Computed values

Q: What does DFT (PBEsol) give for AgIr₇ (space group #123) ((110) in-plane biaxial strain of -1%)?
A: The lowest optical phonon at the zone centre (negative if imaginary) is 53.24 cm⁻¹.

Q: What does DFT (PBEsol) give for Ta₂CrMn₂Re (space group #12)?
A: The bulk modulus is 263 GPa.

Task: estimate the r2SCAN+rVV10 result for SnZnTe₂ (space group #156).
Answer: mean electron effective mass 0.30 m_e

Task: estimate the DFT (PBEsol) result for Ag₃TaS₃Te (space group #160).
Answer: volume 27.3 Å³/atom

Q: What does r2SCAN+D3(BJ) give for 1T-niobium ditelluride (uniaxial [1-100] strain of -1.5%)?
A: The lowest optical phonon at the zone centre (negative if imaginary) is 112.3 cm⁻¹.

Q: What does OFR2 give for pseudowollastonite-type strontium metasilicate ((100) in-plane biaxial strain of +1.6%)?
A: The calculated smallest direct gap is 4.651 eV.

Task: estimate the DFT (PBEsol) result for PbSi₃ (space group #12).
Answer: volume 24.1 Å³/atom

Q: What does rVV10 give for epsilon-indium monoselenide (+2.25% [1-100]/[0001] shear strain)?
A: The energy relative to the unstrained cell is 0.462 meV/atom and the shear stress is 0.215 GPa.